Computed values

mBEEF predicts that Mo_{Fe} in tetragonal HfFeAl5 (P4/mmm, tetragonal) (1/4 substitution) (remark: doubtful: it includes the strain energy of another functional's geometry) has a substitutional energy of 1.5 eV.
r²SCAN+D4 gives an atomically thin sheet of rhombohedral AgSCO3F3 (R-3, rhombohedral) (2 monolayers) a CBM depth below vacuum of 3.7 eV.
PBEsol predicts that the (010) surface of Y2IrGe (P21/m) (8.2 Å film) has a workfunction of 3.6 eV.
MVS predicts that tetragonal Mo2RhPt (P4/mmm, tetragonal) has an average DOS within approximately ±0.4 eV of the Fermi level of 0.757 states/eV per atom.
r²SCAN+SOC gives the (10-11) surface of Zn2InSb2 (P-3m1) (13.4 Å film) (remark: doubtful: it includes the strain energy of another functional's geometry) a surface energy per unit area of 0.3 J/m^2.
HSE03 predicts that the hexagonal CaMgAl (10-10) surface (P-62m, hexagonal) (thickness t = 13.5 Å) (remark: doubtful) has an average DOS within approximately ±0.2 eV of the Fermi level of 0.509 states/eV per atom.
PET-OMAD-S (machine-learned potential) gives tetragonal Mg2PdSn2 (I41/amd, tetragonal) a bulk modulus B_0 of 63 GPa.
HSE06 predicts that Bi_{Be} in B3 beryllium sulfide (doped with 12.5% bismuth) has a calculated largest energy gap near the Fermi level of 1.091 eV and a calculated energy of the lowest unoccupied state relative to the highest occupied state of 0.000 eV. Measurements on undoped BeS (F-43m) find a band gap of 5.5 eV.
r²SCAN+D3(BJ)-ATM predicts that P_{N} (next to 1 Mg, 2 Sc and 1 Sn) in monoclinic MgScSnN3 (Cc, monoclinic) (1/24 substitution) has a calculated largest energy gap near the Fermi level of 2.322 eV and a calculated energy of the lowest unoccupied state relative to the highest occupied state of 2.322 eV.
r2SCAN predicts that Pb_{Ge} (site 2 of 13) in triclinic ordered Ge6.5Si0.5C (P1, triclinic) (1/26 substitution) has a calculated energy of the lowest unoccupied state relative to the highest occupied state of 0.000 eV.
CAM-B3LYP gives AgCd2AlS4 (I-42m) a calculated E_g of 5.2 eV.
r2SCAN gives Co_{Ni} (site 2 of 2) in monoclinic RuNi4Si10 (C2/m, monoclinic) (1/12 substitution) an average DOS within approximately ±0.4 eV of the Fermi level of 0.227 states/eV per atom.